Calculated properties

compound & space group & system & method & remark & result \\
\hline
tetragonal NbAs & I4$_{1}$md & ε$_{biax}$ = +1% in the (110) plane & SCAN & - & energy relative to the unstrained cell 4.846 meV/atom; mean in-plane stress, positive in tension 3.719 GPa \\
monoclinic Mn$_{2}$OS & P2$_{1}$/m & ε$_{biax}$ = -2.4% in the (100) plane & DFT-PBEsol & doubtful & energy relative to the unstrained cell 9.183 meV/atom \\
stannite-type Cu$_{2}$FeSnSe$_{4}$ & - & uniaxial [110] strain of -0.5% & MACE-MPA-0 (machine-learned potential) & - & energy relative to the unstrained cell 0.094 meV/atom; uniaxial stress, positive in tension -0.258 GPa \\
trigonal ordered ScIn$_{0.5}$Ga$_{0.5}$O$_{3}$ & P$\bar{3}$m1 & +3% strain along the [11$\bar{2}$0] axis, no transverse cell relaxation & PET-MAD-S 1.6 (machine-learned potential) & - & energy relative to the unstrained cell 8.019 meV/atom; uniaxial stress, positive in tension 6.644 GPa \\
tetragonal La$_{2}$RuCuSb$_{4}$ & P$\bar{4}$m2 & ε$_{biax}$ = -0.5% in the (100) plane & MACE-MPA-0 (machine-learned potential) & - & energy relative to the unstrained cell 0.359 meV/atom; mean in-plane stress, positive in tension -0.455 GPa \\
orthorhombic ordered W$_{0.25}$Mo$_{0.75}$ & Cmmm & uniaxial [010] strain of -4.5% & PET-OMAD-S (machine-learned potential) & - & energy relative to the unstrained cell 26.56 meV/atom; uniaxial stress, positive in tension -12.30 GPa \\
AgCrS2 & C2/m & +2.4% biaxial strain in the (001) plane, other dimensions held & MACE-MPA-0 (machine-learned potential) & doubtful & energy relative to the unstrained cell 14.36 meV/atom; mean in-plane stress, positive in tension 4.265 GPa \\
rock salt AgCl & Fm$\bar{3}$m & [001]–[110] shear strain: +4.5% & r²SCAN+rVV10 & - & energy relative to the unstrained cell 0.590 meV/atom; shear stress 0.201 GPa \\
monoclinic Y$_{2}$GeO$_{5}$ & C2/c & ε$_{biax}$ = -0.8% in the (001) plane & DFT-PBE & - & energy relative to the unstrained cell 1.213 meV/atom; mean in-plane stress, positive in tension -1.543 GPa \\
tetragonal W$_{2}$B & I4/mcm & ε$_{biax}$ = -3% in the (001) plane & PET-OMat-S (machine-learned potential) & - & energy relative to the unstrained cell 37.34 meV/atom; mean in-plane stress, positive in tension -16.75 GPa \\
rhombohedral BiSb$_{3}$Se$_{2}$Te$_{4}$ & R3m & biaxially strained by +3% in the (0001) plane, cell otherwise fixed & PET-MAD-S 1.6+D3(BJ) (machine-learned potential) & - & energy relative to the unstrained cell 14.83 meV/atom; mean in-plane stress, positive in tension 2.371 GPa \\
trigonal ordered Hg$_{0.5}$Cd$_{0.5}$S$_{0.5}$Te$_{0.5}$ & P3m1 & uniaxial [11$\bar{2}$0] strain of -0.75% & PET-OMAD-S (machine-learned potential) & - & energy relative to the unstrained cell 0.167 meV/atom; uniaxial stress, positive in tension -0.253 GPa \\
InAlN2 & Cm & +2.4% biaxial strain in the (100) plane & PET-OMAD-S (machine-learned potential) & - & energy relative to the unstrained cell 14.21 meV/atom; mean in-plane stress, positive in tension 7.102 GPa \\
trigonal ScCuTe$_{2}$ & P3m1 & +2% strain along the [11$\bar{2}$0] axis, no transverse cell relaxation & PET-OMat-S+D3(BJ) (machine-learned potential) & - & energy relative to the unstrained cell 2.952 meV/atom; uniaxial stress, positive in tension 1.861 GPa \\
rhombohedral BiCu$_{3}$S$_{3}$ & R$\bar{3}$ & ε$_{biax}$ = -1.6% in the (0001) plane & DFT-PBE & - & energy relative to the unstrained cell 3.536 meV/atom; mean in-plane stress, positive in tension -2.005 GPa \\
monoclinic ordered Si$_{2.5}$Ge$_{0.5}$N$_{4}$ & Pm & ε$_{biax}$ = +2% in the (001) plane & DFT-PBE & doubtful & energy relative to the unstrained cell 11.31 meV/atom \\
hexagonal ordered InSe$_{0.5}$S$_{0.5}$ & P$\bar{6}$m2 & biaxially strained by +1.6% in the (0001) plane, cell otherwise fixed & PBE+D3 & - & energy relative to the unstrained cell 3.920 meV/atom; mean in-plane stress, positive in tension 1.327 GPa \\
cubic TiO$_{2}$ & Fd$\bar{3}$m & biaxially strained by +2.25% in the (001) plane, cell otherwise fixed & DFT (LDA) & - & energy relative to the unstrained cell 14.20 meV/atom; mean in-plane stress, positive in tension 4.322 GPa \\
orthorhombic La$_{2}$WO$_{6}$ & P2$_{1}$2$_{1}$2$_{1}$ & +2% strain along the [010] axis, no transverse cell relaxation & DFT-PBEsol & - & energy relative to the unstrained cell 2.830 meV/atom; uniaxial stress, positive in tension 3.452 GPa \\
monoclinic ordered Sn$_{0.3}$Ge$_{0.4}$Si$_{0.3}$ & Cm & ε$_{biax}$ = +0.8% in the (100) plane & DFT-PBE & - & energy relative to the unstrained cell 1.198 meV/atom; mean in-plane stress, positive in tension 0.973 GPa \\
trigonal Ti$_{5}$NbC$_{3}$N$_{3}$ & P3m1 & -3% strain along the [1$\bar{1}$00] axis, no transverse cell relaxation & GFN1-xTB (tight binding) & - & energy relative to the unstrained cell 11.63 meV/atom; uniaxial stress, positive in tension -14.40 GPa \\
trigonal GaAl$_{2}$P$_{3}$ & P3m1 & ε$_{biax}$ = -1% in the (11$\bar{2}$0) plane & PET-OMAD-S (machine-learned potential) & - & energy relative to the unstrained cell 2.077 meV/atom; mean in-plane stress, positive in tension -1.652 GPa \\
hexagonal ordered Si$_{0.5}$Ge$_{0.5}$ & P6$_{3}$mc & biaxially strained by -4.5% in the (0001) plane, cell otherwise fixed & DFT (LDA) & - & energy relative to the unstrained cell 65.27 meV/atom; mean in-plane stress, positive in tension -12.36 GPa \\
orthorhombic WGeSi & Cmcm & uniaxial [100] strain of +0.8% & PET-OMAD-S (machine-learned potential) & - & energy relative to the unstrained cell 1.098 meV/atom; uniaxial stress, positive in tension 3.087 GPa \\
rhombohedral ordered Mg$_{0.6}$Zn$_{0.4}$O & R$\bar{3}$m & uniaxial [0001] strain of +1.5% & SevenNet-l3i5 (machine-learned potential) & - & energy relative to the unstrained cell 1.642 meV/atom; uniaxial stress, positive in tension 3.607 GPa \\
tetragonal SnBi & I$\bar{4}$m2 & ε$_{biax}$ = +2.4% in the (100) plane & DFT-r2SCAN & doubtful & energy relative to the unstrained cell 6.916 meV/atom \\
rhombohedral Ag$_{3}$BO$_{3}$ & R$\bar{3}$c & ε$_{biax}$ = +1.5% in the (0001) plane & PET-OMAD-S (machine-learned potential) & doubtful: it relaxed to a cell whose proportions differ from the given one's by over 8% & energy relative to the unstrained cell 1.755 meV/atom; mean in-plane stress, positive in tension 1.534 GPa \\
orthorhombic ordered Zr$_{0.25}$Ti$_{0.75}$O$_{2}$ & C222 & ε$_{biax}$ = +1.2% in the (100) plane & DFT-PBEsol & - & energy relative to the unstrained cell 2.001 meV/atom; mean in-plane stress, positive in tension 2.400 GPa \\
chalcopyrite MgSiN$_{2}$ & I$\bar{4}$2d & uniaxial [001] strain of +1.6% & DFT-r2SCAN & - & energy relative to the unstrained cell 0.789 meV/atom; uniaxial stress, positive in tension 1.543 GPa \\
orthorhombic PbO & Pmn2$_{1}$ & ε$_{biax}$ = -0.75% in the (010) plane & r²SCAN+rVV10 & - & energy relative to the unstrained cell 0.778 meV/atom; mean in-plane stress, positive in tension -0.634 GPa \\
beta-GaSe & - & biaxially strained by +2% in the (0001) plane, cell otherwise fixed & SevenNet-l3i5+D3(BJ) (machine-learned potential) & - & energy relative to the unstrained cell 6.834 meV/atom; mean in-plane stress, positive in tension 2.102 GPa \\
tetragonal ordered Ta$_{0.5}$Nb$_{1.5}$CN & I4/mmm & ε$_{biax}$ = -1.5% in the (001) plane & DFT-r2SCAN & doubtful & energy relative to the unstrained cell 12.77 meV/atom \\